First-principles data

When the reaction C4H9S* + H2O → BuSH + OH* at a full inhibitor layer of butanethiol (bound by BuSH → C4H9S* + ½ H2; 5.6 per nm²) on bare TiN(100) (1.78 nm² cell) is calculated with RPBE//r2SCAN+rVV10 (remark: r2SCAN+rVV10 missed its lab check on layers' densities and losses), the ΔE‡ relative to the separated reactants is 0.38 eV, the ΔE<sub>r</sub> for forming the adsorbed products from the non-interacting reactants is 0.19 eV, the energy of the separated products relative to the separated reactants is -1.48 eV, the annealed-surface reaction energy, separated reactants to separated products is -1.67 eV and the E<sub>des</sub> of the gaseous product is -1.67 eV. We ran optB88-vdW//r2SCAN+rVV10 on the reaction AlMe2(OiPr) → AlMe(OiPr)* + Me* (AlMe2(OiPr) = isopropoxodimethylaluminium) on clean Mo(110) surface (simulation cell cross-section 1.12 nm²) (remark: r2SCAN+rVV10 missed its lab check on barriers; a higher saddle may lie on the way) and found that its ΔE‡ relative to the separated reactants is -2.57 eV and its largest barrier from a minimum on the path itself is 0.07 eV.